Calculated properties

rock-salt ZnO (space group Fm-3m, cubic), (001) surface, 6.4-Å-thick slab
functional: PBE+D3(BJ)
remark: doubtful: it includes the strain energy of another functional's geometry
surface formation energy: 0.93 J/m²

MgFeF₄ (space group Cmmm, orthorhombic), (100) surface, 13.4-Å-thick slab
functional: PET-OMat-S (machine-learned potential)
surface formation energy: 0.56 J/m²

In2AlAs3 (space group P3m1), (11-20) surface, 6.4 Å film
functional: SevenNet-l3i5 (machine-learned potential)
surface formation energy: 0.48 J/m²

HfZr2CN2 (space group Immm), (001) surface, 4.9 Å film
functional: vdW-DF-cx
remark: doubtful: it includes the strain energy of another functional's geometry
surface formation energy: 3.01 J/m²

MgZnSSe (space group R3m, rhombohedral), (11-20) surface, 4.0-Å-thick slab
functional: PBE+D3(BJ)
remark: doubtful: it includes the strain energy of another functional's geometry
surface formation energy: 0.60 J/m²

LiBiO₃ (space group R-3c, rhombohedral), (11-20) surface, 5.4-Å-thick slab
functional: GGA-PBEsol
surface formation energy: 1.04 J/m²

GaNbO₄ (space group C2/m, monoclinic), (110) surface, 3.6-Å-thick slab
functional: r²SCAN
remark: doubtful: it includes the strain energy of another functional's geometry
surface formation energy: 0.78 J/m²

FeB-type HfSi, (100) surface, 13.8-Å-thick slab
functional: GGA-PBE
surface formation energy: 2.44 J/m²

RhPt (space group P4/mmm, tetragonal), (110) surface, 7.7-Å-thick slab
functional: DFT-LDA
remark: doubtful: it includes the strain energy of another functional's geometry
surface formation energy: 2.69 J/m²

RbKCl₂ (space group P4/mmm, tetragonal), (110) surface, 12.5-Å-thick slab
functional: GGA-PBE
remark: doubtful: it includes the strain energy of another functional's geometry
surface formation energy: 0.07 J/m²

GaAlO3 (space group R3c), (11-20) surface, 9.8 Å film
functional: SevenNet-l3i5 (machine-learned potential)
surface formation energy: 1.50 J/m²

Mg₂ZnO₃ (space group I4/mmm, tetragonal), (001) surface, 12.7-Å-thick slab
functional: DFT-LDA
remark: doubtful: it includes the strain energy of another functional's geometry
surface formation energy: 1.17 J/m²

LiSrSbS₃ (space group P2₁/c, monoclinic), (010) surface, 12.4-Å-thick slab
functional: GGA-PBE
surface formation energy: 0.61 J/m²

B2 TiRu (space group Pm-3m), (110) surface, 12.9 Å film
functional: vdW-DF-cx
remark: doubtful: it includes the strain energy of another functional's geometry
surface formation energy: 3.03 J/m²

B2 RuAl (space group Pm-3m, cubic), (110) surface, 10.6-Å-thick slab
functional: RPBE
remark: doubtful: it includes the strain energy of another functional's geometry
surface formation energy: 2.08 J/m²

Al₂AsP (space group Pmc2₁, orthorhombic), (010) surface, 20.4-Å-thick slab
functional: GGA-PBEsol
surface formation energy: 0.75 J/m²